Relaxed structures from a DFT study of the gas-phase oxygen transfer TaHCp2 + N2O → TaH(O)Cp2 + N2

They can include metastable forms and fragments. Learned potentials proposed many of the starting structures.

A free molecule (10 C, 11 H, 1 O and 1 Ta atoms, singlet), relaxed in ωB97X-D3(BJ):
23
pbc="F F F"
Ta 0.571 0.395 -0.068
C -1.178 1.335 1.467
H -1.865 2.101 1.11
C 0.115 1.575 2.037
H 0.587 2.549 2.159
C 0.679 0.334 2.378
H 1.675 0.177 2.787
C -0.219 -0.686 1.954
H -0.072 -1.758 2.086
C -1.396 -0.051 1.452
H -2.277 -0.558 1.063
C -1.091 -0.65 -1.658
H -2.157 -0.475 -1.52
C -0.205 0.173 -2.406
H -0.484 1.056 -2.978
C 1.096 -0.386 -2.317
H 2.004 0.036 -2.742
C 1.028 -1.522 -1.479
H 1.868 -2.152 -1.188
C -0.33 -1.685 -1.072
H -0.71 -2.48 -0.432
H 0.081 1.965 -0.696
O 2.279 0.707 0.061

The reactants' complex (10 C, 11 H, 2 N, 1 O and 1 Ta atoms, triplet), relaxed in ωB97X-D3(BJ):
25
pbc="F F F"
Ta 0.214 0.072 -0.192
C 1.337 -1.654 1.044
H 1.087 -2.701 0.882
C 2.365 -0.931 0.377
H 3.024 -1.322 -0.395
C 2.366 0.39 0.879
H 2.992 1.204 0.521
C 1.343 0.505 1.862
H 1.108 1.397 2.441
C 0.713 -0.77 1.968
H -0.088 -1.031 2.658
C -1.994 -0.362 0.548
H -2.222 -0.428 1.61
C -1.631 -1.45 -0.3
H -1.51 -2.488 0.005
C -1.459 -0.943 -1.612
H -1.175 -1.52 -2.49
C -1.695 0.455 -1.576
H -1.604 1.153 -2.407
C -2.043 0.819 -0.241
H -2.291 1.825 0.095
H 0.99 -0.518 -1.653
N 0.7 1.995 -0.808
N 0.259 2.98 -1.324
O -0.785 3.321 -1.893
